PBEsol run on CaYPt4Sn2 (space group P-6m2) finished: mean atomic volume = 19.8 Å^3/atom
HSE06 run on In2Al9GeAs2Sb10 (space group P3m1), middle pair finished: theoretical widest band gap in the vicinity of the Fermi level = 0.271 eV, theoretical E_LUMO − E_HOMO = 0.000 eV